Simulation summary

r²SCAN+rVV10 gives ordered Na0.5Li1.5SrS2 [P3m1] a Young's modulus of 72 GPa.

DFT-r2SCAN predicts that Sn6IrRu [P6_3/mmc] has a calculated band gap of 0.0 eV.

r²SCAN+rVV10 gives AuSbO [P2_1/c] a calculated band gap of 0.0 eV.

r²SCAN+U predicts that Mn2Li5O8 [Pm] has a volume of 11 Å³/atom.

DFT-HSE06 predicts that CaLaFeO4 [P4/nmm] has a net magnetic moment of 0.0 μB/atom.

r²SCAN+U gives Ni2MoO5 [Ama2] a formation energy of -1.5 eV/atom.

DFT-r2SCAN gives TiHfScMgO6 [R3] a volume of 11 Å³/atom.

DFT-r2SCAN gives Ga3NbB2 [P-1] (without spin polarization) a volume of 14 Å³/atom.